Simulation summary

Formula & Symmetry & System & Theory & Remark & Result \\
\hline
Ti$_{2}$TaMoCo$_{12}$ & #42 & - & DFT (PBEsol) & - & N(E) within ~0.4 eV of E$_{F}$ 1.264 states/eV per atom; spin polarisation in the vicinity of the Fermi level -25.13 %; maximum local spin moment 0.791 Bohr magnetons; energy relative to the composition-weighted average of TiMoCo$_{6}$ and TiTaCo$_{6}$ in their Pmm2 forms 2.060 meV per atom \\
Cu$_{2}$AlBS$_{4}$(100) slab & #82 & film thickness 12.7 Å & MS1 & doubtful: the cells may differ in a second way, such as a distortion that only some of them made, so their differences needn't come from the stated change & electron affinity (EA) 4.65 eV \\
LiAl$_{2}$Pt$_{3}$Pd$_{6}$ & #12 & - & DFT (r2SCAN) & - & volumetric mass density 12.27 g/cc; avg. NN distance r$_{NN}$ 2.691 Å; unit-cell parameter a 9.512 Å; unit-cell parameter b 5.447 Å; cell length c 6.713 Å; lattice parameter β (conventional cell) 90.56 ° \\
GeSi2C3 & Cm & neutral Ge-on-C antisite (site 1 of 3), 54-atom cell, from the pure elements & DFT (PBEsol) & - & defect formation energy 1.69 eV \\
Ti$_{2}$RuNiSb$_{2}$(110) slab & #122 & film thickness 4.2 Å & DFT (r2SCAN) & - & E$_{surf}$ 1.60 J m-2 \\
YPd2Sn2 & P4/nmm & - & hybrid DFT (HSE06) & - & N(E) within ~0.2 eV of E$_{F}$ 0.427 states/eV per atom \\
YInAl$_{2}$N$_{4}$ & #82 & neutral yttrium vacancy defect (v$_{Y}$), 40 atoms per supercell & DFT-LDA & - & net μ$_{spin}$ per cell 3 Bohr magnetons; maximum local spin moment 0.383 Bohr magnetons \\
V$_{2}$CdCl$_{6}$ & #12 & niobium incorporated on the vanadium sublattice (Nb$_{V}$), 1-in-6 replacement & DD-r2SCANH & not the ground state & maximum local spin moment 2.693 Bohr magnetons \\
Ga$_{3}$Al$_{2}$As$_{5}$ & #8 & zinc incorporated on the gallium sublattice (Zn$_{Ga}$) (site 2 of 2), 1-in-9 replacement & DFT (r2SCAN) & - & unit-cell parameter a 6.922 Å; unit-cell parameter b 20.06 Å; cell length c 4.000 Å; average distance from the impurity site to the 4 nearest atoms 2.441 Å; per-atom volume change ΔV/V$_{0}$ -0.218 % \\
YPd$_{2}$Si(100) slab & #62 & film thickness 7.3 Å & r2SCAN+SOC & doubtful: it includes the strain energy of another functional's geometry & E$_{surf}$ 1.75 J m-2 \\
HfTiAg2 & P4mm & (110) surface, 4.7 Å film & r2SCAN+SOC & doubtful: it includes the strain energy of another functional's geometry & E$_{surf}$ 1.65 J m-2 \\
ZrTiSe$_{2}$Te$_{2}$ & #6 & atomically thin sheet, thickness of 2 layers & r2SCAN+D3(BJ) & - & N(E) within ~0.2 eV of E$_{F}$ 0.212 states/eV per atom \\
MgTa3Fe8 & P3m1 & neutral Ta vacancy (next to 12 Fe, 3 Mg and 1 Ta), 36-atom cell & DFT (PBEsol) & - & N(E) within ~0.4 eV of E$_{F}$ 1.213 states/eV per atom; spin polarisation in the vicinity of the Fermi level -4.72 %; maximum local spin moment 1.064 Bohr magnetons \\
beta-Ge3N4 & P63/m & Ir substituting for Ge, 1 in 18 & DFT (PBEsol) & - & net μ$_{spin}$ per cell 1 Bohr magnetons; maximum local spin moment 0.329 Bohr magnetons \\
PtAg$_{3}$(311) slab & #221 & film thickness 4.8 Å & HSE03 & - & computed E$_{gap}$ 0.00 eV \\
GaBNP & #12 & atomically thin sheet, thickness of 5 layers & r2SCAN+D3(BJ) & - & cleavage energy 0.50 J m-2 \\